Bi2Sc3Hf4N6 (P-3m1, No. 164) | DFT (r2SCAN) | density: 10.10 g/cm³ | formation energy with respect to competing phases: 72 meV per atom | atomisation energy per atom: 6.40 eV atom⁻¹ | DOS at E_F: 0.27 per eV per atom
La2SnO (Pnma, No. 62) | DFT (r2SCAN) | density: 5.95 g/cm³ | formation energy with respect to competing phases: 62 meV per atom | atomisation energy per atom: 5.51 eV atom⁻¹ | DOS at E_F: 0.16 per eV per atom
Na3Sc7Zr3S15 (Cm, No. 8) | DFT (r2SCAN) | shear modulus: 33 GPa | modulus of elasticity in tension: 81 GPa
LiZn2InTe4 (I-42m, No. 121) | r2SCAN+rVV10 | density: 5.26 g/cm³ | formation energy with respect to competing phases: 9 meV per atom | atomisation energy per atom: 2.84 eV atom⁻¹